First-principles data

- DyNi2B2 (space group C2/c): DFT (r2SCAN) Re ε_r at 633 nm wavelength -0.48, Im(ε) at 633 nm 15
- AgZnAl (space group P3m1): DFT (r2SCAN) plasma frequency ω_p 7.84 eV, r.m.s. Fermi speed 11.3 ×10⁵ m/s, ρ_0λ product 9.53 ×10⁻¹⁶ Ω m², ħω_p,min 7.33 eV, max. plasma freq. 8.08 eV, product of bulk resistivity and mean free path (ρ_0λ) along the optimal axis 8.77 ×10⁻¹⁶ Ω m²
- Pt2Cu3Zn (space group Cmmm): DFT (r2SCAN) bulk resistivity times mean free path along the axis where the product is largest 12.5 ×10⁻¹⁶ Ω m²
- KPbScCl6 (space group P-31c): r²SCAN+rVV10 formation energy from the elements -2.11 eV/atom
- ordered Sr0.5Ca0.5Cu2 (space group Immm): DFT (r2SCAN) elastic constant C11 97.8 GPa, elastic constant C12 53.1 GPa, elastic constant C13 37.3 GPa, elastic constant C22 100 GPa, elastic constant C23 37.7 GPa, elastic constant C33 62.4 GPa
- trigonal Cr2S3: DFT (r2SCAN) electron effective mass in the ab plane 1.3 mₑ, m_e* along c 0.45 mₑ
- MgIr2Zn3Ge2 (space group P3m1): DFT (r2SCAN) orbital-resolved DOS at E_F for Ir 5d (eV⁻¹ per Ir atom) 0.25, orbital-resolved DOS at E_F for Zn 3d (eV⁻¹ per Zn atom) 0.006, orbital-resolved DOS at E_F for Ge 4s (eV⁻¹ per Ge atom) 0.035, orbital-resolved DOS at E_F for Ge 4p (eV⁻¹ per Ge atom) 0.25
- Sc8FeSn2 (space group Immm): DFT (r2SCAN) elastic constant C11 136 GPa, elastic constant C12 36.9 GPa, elastic constant C13 36.7 GPa, elastic constant C22 124 GPa, elastic constant C23 42.0 GPa, elastic constant C33 124 GPa
- Ba3U2NpO9 (space group C2/m): r²SCAN+U theoretical bandgap energy 1.04 eV
- BaPt6Ga4 (space group P-6m2): DFT (r2SCAN) (remark: metallic, and in good metals electrons carry most of the heat) K/μ 3.47, P-wave velocity V_P 3.94 km s⁻¹, transverse wave speed c_T 1.80 km s⁻¹, average speed of sound 2.03 km s⁻¹, Debye temperature 234 K, κ_L,min 0.63 W/(m·K)
- KVO2(SO4)·3H2O (space group P2_1): DFT (r2SCAN) modulus of the vanadium nuclear quadrupole coupling e²Qq/h 9.44 MHz, maximum vanadium nuclear quadrupole resonance (NQR) frequency 1.83 MHz, V_zz(S) -3.17 ×10²¹ V/m², asymmetry parameter η of the S EFG tensor 0.29, modulus of the sulfur nuclear quadrupole coupling e²Qq/h 5.32 MHz, maximum sulfur nuclear quadrupole resonance (NQR) frequency 2.70 MHz
- TiPd6Sn (space group P4/mmm): DFT (r2SCAN) mean atomic volume 15.4 Å³/atom